Computed values

missing O atom near the interface of a GeO$_2$ film on Ge(001) (depth 0.9 Å in a-GeO$_2$ from interface 2, site with 2 Ge bonds, Fermi level at the Ge valence-band maximum, referenced to O$_2$ molecules) was studied in DFT (r2SCAN) (remark: one site in one model; not checked against measurements), where its formation energy (q = +1) equals 5.09 eV, its formation energy (q = 0) equals 3.19 eV, its formation energy (q = -1) equals 4.73 eV and its formation energy (q = -2) equals 5.14 eV.
Within DFT (r2SCAN), an O vacancy near the interface of amorphous Y2O3 on amorphous SiO2 (1.7 Å into the amorphous Y2O3 from interface 1, at a site bonded to 4 Y, Fermi level at the VBM of amorphous Y2O3, against O2 molecules) (remark: one site in one model; not converged with the cell's size; a lower structure may be missing; not checked against measurements) is found to have a formation energy (q = +2) of -0.21 eV.
an O vacancy near the interface of amorphous Al2O3 on β-Ga2O3(-201) (1.1 Å into the amorphous Al2O3 from interface 1, at a site bonded to 3 Al, Fermi level at the VBM of β-Ga2O3, against O2 molecules) was studied in HISS (remark: one site in one model; not checked against measurements), where its formation energy (q = +1) equals 2.91 eV and its formation energy (q = 0) equals 7.03 eV.
Within rev-vdW-DF2, CH3C(N)NC adsorbed on Al/Ru-terminated RuAl(110) (remark: this method missed its lab check) is found to have a ΔE$_f$ (vs. CH$_4$(g), NH$_3$(g), H$_2$(g)) of 3.26 eV.
Zr(CH3NCH2)(N(CH3)2) adsorbed on Al-terminated D023-ZrAl3(110) was studied in rev-vdW-DF2 (remark: this method missed its lab check), where its E$_f$ (vs. Zr(s), CH$_4$(g), NH$_3$(g), H$_2$(g)) equals 1.41 eV.
H atom adsorbed on Ir(111) at a CO precoverage of 3.9 nm⁻² (1.03 nm² of surface per periodic cell) was studied in rev-vdW-DF2 (remark: this method missed its lab check on clean surfaces), where its ΔE$_f$ (vs. H$_2$(g)) equals -0.38 eV and its ΔE$_{ads}$ relative to the clean surface (positive = weaker adsorption) equals 0.12 eV.
SiH$_3$ on Si-terminated CoSi$_2$(111) with 1.3 iPr-amd nm⁻² preadsorbed (1.49 nm² cell, iPr-amd: N,N'-diisopropylacetamidinate) was studied in RPBE//rev-vdW-DF2 (remark: the same calculation in rev-vdW-DF2 missed its lab check on clean surfaces), where its ΔE$_{form}$ (ref. SiH$_4$(g) and H$_2$(g)) equals -0.06 eV.
Within DFT (r2SCAN), a near-interface V_Si in the HfO$_2$/SiO$_2$/Si(001) gate stack (interface 1, SiO$_2$ against the upper (001) face of Si, 4.4 Å into the Si, site bonded to 4 Si, Fermi level set to the Si valence-band maximum, relative to Si) (remark: one site in one model; a nearby site is lower; a lower state of another sort isn't counted; a broken-symmetry spin state; not checked against measurements) is found to have a formation energy (q = 0) of 4.06 eV.
Within optB88-vdW//rev-vdW-DF2, cyclo[CCHCHCHCH] adsorbed on Sc/Si-terminated ScSi(010) (axes c < a < b) (remark: the same calculation in rev-vdW-DF2 missed its lab check) is found to have a ΔE$_{form}$ (ref. CH$_4$(g) and H$_2$(g)) of 4.66 eV.
H_i near the SiO$_2$/Si$_{0.5}$Ge$_{0.5}$(001) interface, Si$_{0.5}$Ge$_{0.5}$ strained to Si (0.4 Å into the amorphous SiO2 from interface 2, bonded to 1 Si at charge +1, bonded to 1 Si at charge -1, Fermi level at the VBM of Si0.5Ge0.5, against H2 molecules) was studied in hybrid DFT (HSE06) (remark: one site in one model; not checked against measurements), where its formation energy (q = -1) equals 1.75 eV.
Within r2SCAN+rVV10//rev-vdW-DF2, CHCHC adsorbed on Ru/Si-terminated CsCl-type RuSi(110) precovered with 14.4 Si per nm² (0.97 nm² of surface per periodic cell) (remark: the same calculation in rev-vdW-DF2 missed its lab check on clean surfaces) is found to have a ΔE$_{form}$ (ref. CH$_4$(g) and H$_2$(g)) of 3.90 eV and a ΔE$_{ads}$ relative to the clean surface (positive = weaker adsorption) of -0.37 eV.
carbon adatom on fluorine-precovered molybdenum (110) (10.7 × 10¹⁴ F atoms/cm²) (1.12 nm² of surface per periodic cell) was studied in RPBE//rev-vdW-DF2 (remark: the same calculation in rev-vdW-DF2 missed its lab check on clean surfaces; the layer has a lower arrangement that the search missed), where its ΔE$_{form}$ (ref. CH$_4$(g) and H$_2$(g)) equals 1.43 eV and its ΔE$_{ads}$ relative to the clean surface (positive = weaker adsorption) equals 0.15 eV.
Within r2SCAN+rVV10//rev-vdW-DF2, adsorbed CH$_3$CH$_2$CH$_2$CH on θ-CuAl$_2$(101) with mixed Al/Cu termination (remark: the same calculation in rev-vdW-DF2 missed its lab check) is found to have a ΔE$_{form}$ (ref. CH$_4$(g) and H$_2$(g)) of 3.11 eV.
Within DFT (r2SCAN), interstitial H near the interface of amorphous Al2O3 on amorphous SiO2 (3.0 Å into the amorphous Al2O3 from interface 1, bonded to 1 O at charge +1, bonded to 2 Al at charge -1, Fermi level at the VBM of amorphous Al2O3, against H2 molecules) (remark: one site in one model; not checked against measurements) is found to have a formation energy (q = -1) of 3.55 eV.
CHCHC adsorbed on Ni-terminated δ-Ni2Si(100) (axes b < a < c) precovered with 15.3 Si per nm² (1.05 nm² cell) was studied in optB88-vdW//rev-vdW-DF2 (remark: the same calculation in rev-vdW-DF2 missed its lab check on clean surfaces), where its ΔE$_{form}$ (ref. CH$_4$(g) and H$_2$(g)) equals 3.53 eV and its ΔE$_{ads}$ relative to the clean surface (positive = weaker adsorption) equals -0.22 eV.
SiH$_3$ adsorbed on the CO-precovered Si-terminated Mo$_3$Si(110) surface (3.0 CO/nm²) (1.35 nm² of surface per periodic cell) was studied in r2SCAN+rVV10//rev-vdW-DF2 (remark: the same calculation in rev-vdW-DF2 missed its lab check on clean surfaces), where its ΔE$_{form}$ (ref. SiH$_4$(g) and H$_2$(g)) equals -1.29 eV and its ΔE$_{ads}$ relative to the clean surface (positive = weaker adsorption) equals 0.02 eV.
SiH$_3$SiH$_2$SiH$_2$* on NiSi(010) (Ni/Si termination, cell with b < a < c) was studied in optB88-vdW//rev-vdW-DF2 (remark: the same calculation in rev-vdW-DF2 missed its lab check; an adsorbate has partly split), where its ΔE$_{form}$ (ref. SiH$_4$(g) and H$_2$(g)) equals -1.83 eV.
Within HISS, phosphorus occupying an indium lattice site near the interface of Al$_2$O$_3$ on In-terminated InP(001) (0.9 Å into the InP from interface 1, the upper cation-terminated (001) face of InP against Al2O3, at a site bonded to 2 O + 2 P, Fermi level at the VBM of InP, against black P and tetragonal In) (remark: one site in one model; a charge may be bound only by the small cell; a hybrid's energy for a metal is a doubtful reference; not checked against measurements) is found to have a formation energy (q = +1) of -0.18 eV.
Within HISS, an O vacancy near the interface of amorphous SiO2 on β-Ga2O3(010) (5.8 Å into the amorphous SiO2 from interface 1, at a site bonded to 2 Si, Fermi level at the VBM of β-Ga2O3, against O2 molecules) (remark: one site in one model; includes a wider rearrangement of the stack; not converged with the cell's size; not checked against measurements) is found to have a formation energy (q = +2) of -0.22 eV.
Within DFT (r2SCAN), interstitial Si near the interface of Si4O5N2 on Si(001) (4.4 Å into the amorphous Si4O5N2 from interface 1, bonded to 1 N + 1 O at charge +2, bonded to 1 H + 1 N + 1 O + 1 Si at charge 0, Fermi level at the VBM of Si, against Si) (remark: one site in one model; not checked against measurements) is found to have a formation energy (q = +2) of 3.99 eV and a formation energy (q = +1) of 3.32 eV.
SiH$_3$SiHSiH$_3$ on Si-terminated tetragonal WSi$_2$(112) with 6.4 preadsorbed Br atoms per nm² (1.24 nm² of surface per periodic cell) was studied in optB88-vdW//rev-vdW-DF2 (remark: the same calculation in rev-vdW-DF2 missed its lab check on clean surfaces; the surface itself rearranges; the layer rearranges into a higher form than its reference, and a lower one may exist; the layer has a lower arrangement that the search missed), where its ΔE$_{form}$ (ref. SiH$_4$(g) and H$_2$(g)) equals -0.50 eV and its ΔE$_{ads}$ relative to the clean surface (positive = weaker adsorption) equals 0.66 eV.
the Cl_O defect in a-Ga-Zn-O (Ga/Zn = 5/1) (relative to half a molecule each of Cl$_2$ and O$_2$, electron chemical potential at the CBM, O site originally bonded to Ga at 1.85, 1.85 and 1.89 Å) was studied in HISS (remark: a learned potential made the glass; not checked against measurements; one site in one model; the ion has left its site, so it's more like an interstitial near a neutral vacancy), where its defect formation energy, q = -1 equals 3.03 eV.
an interstitial O2 molecule in amorphous Ga-Zn oxide (Ga:Zn = 1:1) (at a site beside a void where it rests at charge 0 as a triplet O2 molecule, with O bonded to Zn at 2.36 Å, and O bonded to no metal, Fermi level at the conduction band minimum, against O2 gas) was studied in HISS (remark: a learned potential made the glass; not checked against measurements, and a related check on crystals missed; without dispersion; one site in one model), where its defect formation energy, q = 0 equals 0.80 eV, its defect formation energy, q = -1 equals -0.69 eV and its defect formation energy, q = -2 equals -1.94 eV.
Rh(CH2CHCH2)2 adsorbed on Rh(100) was studied in optB88-vdW//rev-vdW-DF2 (remark: the same calculation in rev-vdW-DF2 missed its lab check), where its formation energy (reference species: Rh(s), CH$_4$(g), H$_2$(g)) equals 4.05 eV.